C14H10CdO6 [P2/c] was studied in r2SCAN+rVV10, where its mean electron mass equals 3.40 m_e.
K3La3US8 [#166] was studied in r2SCAN+rVV10, where its mean electron mass equals 3.00 m_e.
Within r2SCAN, NbAuZn4 [P6/mmm] is found to have an interband ε2 (0.5 eV) of 29, an interband ε2 (0.75 eV) of 25, an interband ε2 (1 eV) of 20, an interband ε2 (1.25 eV) of 20, an interband ε2 (1.5 eV) of 18 and an interband ε2 (2 eV) of 13.
Within r2SCAN+U, BaSr2Fe2O6 [I4/mmm] is found to have a quadrupole coupling size (Sr) of 45.3 MHz, a highest NQR line (Sr) of 7.55 MHz, a field gradient Vzz (Fe) of 2.85 ×10²¹ V/m² and a field gradient's asymmetry (Fe) of 0.00.
Within r2SCAN, BaPtGe2 [Cmcm] is found to have an elastic constant (C11) of 106 GPa, an elastic constant (C12) of 43.2 GPa, an elastic constant (C13) of 55.1 GPa, an elastic constant (C22) of 133 GPa, an elastic constant (C23) of 69.3 GPa and an elastic constant (C33) of 117 GPa.
Mg2HfPt [#216] was studied in r2SCAN, where its energy of formation equals -0.57 eV/atom.
Within r2SCAN+rVV10, C7H5AgN2 [P21/c] is found to have a nearest neighbours (C–H) of 1.08 Å, a nearest neighbours (C–N) of 1.34 Å and a nearest neighbours (Ag–N) of 2.09 Å.
Within r2SCAN+rVV10, Ag2ReCl7 [#15] is found to have a states at Fermi level with spin-orbit coupling of 0.30 per eV per atom.
Rb3InP2 [#2] was studied in r2SCAN+rVV10, where its energy of formation equals -0.50 eV/atom.
La2Ni4PdSb3 [#115] was studied in r2SCAN, where its quadrupole coupling size (Pd) equals 86.6 MHz and its highest NQR line (Pd) equals 26.0 MHz.
Sc3PdGa3Si2 [#189] was studied in r2SCAN, where its mean Bader basin volume (Sc) equals 11.4 Å³, its mean Bader basin volume (Pd) equals 21.0 Å³, its mean Bader basin volume (Ga) equals 16.8 Å³ and its mean Bader basin volume (Si) equals 23.1 Å³.
Within r2SCAN+rVV10, C23H28NO3P [P1] is found to have a volume of 9.0 Å³/atom.
CsLiHgF4 [#11] was studied in r2SCAN shifted to the HSE06 gap, where its refractive index at long wavelengths equals 1.58, its electronic permittivity equals 2.48, its refractive index at 589 nm equals 1.59, its birefringence at long wavelengths equals 0.026, its birefringence at 589 nm equals 0.027 and its Abbe number equals 49.
Y3Mg3CuAg2 [P-62m] was studied in r2SCAN, where its colour CIELAB (L*) equals 85, its colour CIELAB (a*) equals 0.00, its colour CIELAB (b*) equals 8 and its colour CIELAB (C*) equals 8.
Hf4Pd15Al [#123] was studied in r2SCAN, where its interband ε2 (0.5 eV) equals 23, its interband ε2 (0.75 eV) equals 12, its interband ε2 (1 eV) equals 11, its interband ε2 (1.25 eV) equals 13, its interband ε2 (1.5 eV) equals 20 and its interband ε2 (2 eV) equals 34.
Within r2SCAN, triclinic K2Mo4O13 is found to have a calculated band gap of 3.49 eV.